First-principles data

When AlCuTe4Zn2 (space group I-42m, No. 121) is calculated with r2SCAN, the hydrostatic piezoelectric coefficient is 0.0 pC/N, the largest piezoelectric shear coefficient is 1.9 pC/N and the largest coupling of a shear thickness vibration is 0.1 %.
When fresnoite (Ba2O8Si2Ti) is calculated with r²SCAN+U, the hydrostatic piezoelectric coefficient is 5.6 pC/N, the least principal strain coefficient in a field along the polar axis is -1.0 pC/N, the largest piezoelectric shear coefficient is 46.3 pC/N and the largest coupling of a shear thickness vibration is 26.9 %.
We ran r2SCAN on Se4SnZn2 (space group I-42m, No. 121) and found that its hydrostatic piezoelectric coefficient is 0.0 pC/N, its largest piezoelectric shear coefficient is 4.2 pC/N and its largest coupling of a shear thickness vibration is 0.4 %.
When half-Heusler PtSbY is calculated with r2SCAN, the hydrostatic piezoelectric coefficient is 0.0 pC/N, the largest piezoelectric shear coefficient is 6.7 pC/N and the largest coupling of a shear thickness vibration is 1.4 %.
When wurtz-stannite Cu2S4SiZn is calculated with r2SCAN, the hydrostatic piezoelectric coefficient is 0.3 pC/N, the least principal strain coefficient in a field along the polar axis is -1.24 pC/N, the largest piezoelectric shear coefficient is 2.7 pC/N and the largest coupling of a shear thickness vibration is 0.5 %.
We ran r²SCAN+rVV10 on BaO2Zn (space group P3121, No. 152) and found that its hydrostatic piezoelectric coefficient is 0.0 pC/N, its largest piezoelectric shear coefficient is 23.6 pC/N and its largest coupling of a shear thickness vibration is 13.7 %.
We ran r2SCAN on AgAlGeO4 (space group R3c, No. 161) and found that its hydrostatic piezoelectric coefficient is 1.2 pC/N, its least principal strain coefficient in a field along the polar axis is -2.32 pC/N, its largest piezoelectric shear coefficient is 9.1 pC/N and its largest coupling of a shear thickness vibration is 5.4 %.
We ran r2SCAN on GaO9P3 (space group Cc, No. 9) and found that its hydrostatic piezoelectric coefficient is 1.7 pC/N, its largest piezoelectric shear coefficient is 2.3 pC/N and its largest coupling of a shear thickness vibration is 0.4 %.